First-principles data

Rh (space group Fm$\bar{3}$m), twinned slab bounded by two (111) twin boundaries three interplanar spacings apart, both boundaries taken together by r2SCAN (remark: not checked against measurements) → fault energy 232 mJ/m², fault energy before relaxation 238 mJ/m²